Task: estimate the SCAN result for the (010) Cd₂HgSTe₂ surface (Imm2) (slab thickness = 6.7 Å).
Answer: E_vac − E_CBM 4.1 eV

Q: What does SevenNet-l3i5 (machine-learned potential) give for TiSiO4 (Cmmm)?
A: The cell volume per atom is 9 Å³/atom.

Q: What does GGA-PBEsol give for the (100) surface of Ag2CuSn (Pmn21) (9.2 Å film)?
A: The average nearest-neighbour interatomic distance is 2.770 angstrom, the slab thickness d between the centres of the outermost atoms is 7.128 angstrom and the minimum interatomic distance is 2.675 angstrom.

Task: estimate the GGA-PBEsol result for a neutral vacancy on the Ga sublattice in indium gallium aluminum nitride (In₂GaAlN₄) (P3m1) (32-atom simulation cell, with respect to the elemental phases) (remark: doubtful: it includes the strain energy of another functional's geometry).
Answer: formation energy 7.0 eV